Simulation summary

We ran RPBE on rescaled r2SCAN geometries on an extra F atom in amorphous TiSi (in one cell, at the highest saddle of the easiest endless path, with nearby atoms Si 1.93, Ti 2.13, Ti 2.37, Ti 2.54 Å away, without zero-point energy) (remark: not checked against measurements; a site's energy may be too low, if the glass itself settled; a most stable site has a host atom moved to another place, and a lower one may have been missed; for H in metallic glasses such barriers are mostly above the measured ones; a learned potential made the glass) and found that its diffusion barrier is 1.72 eV.

We ran RPBE ΔSCF on r2SCAN+rVV10 geometries on a C atom (in CH3; bonded to 3 H, and to 2 Ru of the surface) of the adsorbed product of the step AlMe3 → AlMe2* + Me* on clean Ru(0001) surface (surface coverage 0.99 nm⁻²) (remark: its lab check passed, but had no case like this; the product may have lower forms) and found that its C 1s BE (vs. E_F, one-point calibration to experiment) is 283.96 eV.

When the Σ67 (337)[1-10] symmetric tilt grain boundary in fluorite NiSi2 is calculated with r2SCAN (remark: a lower structure may exist; may depend on the cell's size), the largest interstitial site radius, taken to the nearest atomic centre rather than the atom's surface is 2.61 Å.

We ran ωB97M-V//ωB97X-D3(BJ) on the gas-phase reaction Si(CH3)3(NHSi(CH3)3) + SiF(OH)(OSiH3)2 → Si(CH3)3(OSiF(OSiH3)2) + Si(CH3)3(NH2) (second reactant: a molecular model of a silanol beside a fluoride; surface modeled: silica) (remark: not checked against measurements) and found that its enthalpy of the singlet transition state relative to the separated reactants at 298 K is 48.2 kJ/mol.

When gaseous GaMe2(NSi2H6) (name: (disilylamido)dimethylgallium) is calculated with B2GP-PLYP-D3(BJ)//ωB97X-D3(BJ) (remark: not checked against measurements), the first adiabatic ionization energy is 8.57 eV, the adiabatic electron affinity is 0.28 eV and the VDE of the anion is 1.35 eV.

We ran r2SCAN with HSE06 band edges on the Feᵢ defect in β-Ga₂O₃ in C2/m, #12 (remark: a lower state may be missing; an unsure finite-size correction) and found that its ZPL (h⁺ capture at q = +2) is 2.24 eV, its relaxation energy for hole capture in charge state +2 is 1.18 eV and its spectral width of the emission at T = 300 K (h⁺ capture, initial q = +2) is 0.67 eV.

When Cp adsorbed on Si-terminated CoSi2(111) is calculated with RPBE//rev-vdW-DF2 (remark: the same calculation in rev-vdW-DF2 missed its lab check), the ΔE_form (ref. CH₄(g) and H₂(g)) is 6.96 eV.

When one impact of a neutral 5 eV H atom on monolayer MoS₂ (incident along the normal, aimed at a point 0.1 Å from the highest Mo atom, on a line that passes 1.77 Å from S at the top and 1.80 Å from S at the top, slab at 0 K, depths below the host's highest atom, negative above it) is calculated with r2SCAN molecular dynamics (remark: one trajectory, not a mean), the potential energy change at 12.3 fs is 0.79 eV, the potential energy change at 14.5 fs is 0.25 eV, the potential energy change at 16.6 fs is 0.04 eV, the potential energy change at 18.7 fs is -0.01 eV, the potential energy change at 20.8 fs is 0.03 eV and the potential energy change at 22.9 fs is 0.08 eV.